| formula | symmetry | method | remark | result |
|---|---|---|---|---|
| Li₆S₂Se | No. 139 | DD-RSH-CAM | - | calculated smallest valence-to-conduction band gap at the same k-point 5.292 eV |
| ordered GaP₀.₂₅As₀.₅Sb₀.₂₅ | No. 82 | PET-OMAD-S (machine-learned potential) | - | volume per atom 23.3 Å³/atom |
| ordered AgGe₂Sb₂.₅As₀.₅ | No. 8 | DFT-PBEsol | - | volume per atom 28.4 Å³/atom |
| TaAl5 | Cm | DFT (LDA) | doubtful: it includes the strain energy of another functional's geometry | enthalpy of formation -0.12 eV/atom |